DFT results

solid Ru(C12H21O)(C5Me5) (C12H21O has SMILES C=C(C=C([O-])C(C)(C)C)C(C)(C)C) (P212121 molecular crystal, primitive cell of 4 formula units) was studied in rev-vdW-DF2, where its average ruthenium–oxygen bond length equals 2.164 angstrom, its average ruthenium–carbon bond length equals 2.204 angstrom, its nearest H–H distance between neighbouring molecules equals 2.03 angstrom, its shortest non-bonded C...H distance between molecules equals 2.71 angstrom and its nearest C–C distance between neighbouring molecules equals 3.44 angstrom.